DFT results

We ran DFT (r2SCAN) on hexagonal ZrMn6GaGe5 in P-6m2 and found that its volume per atom is 14.2 Å3/atom.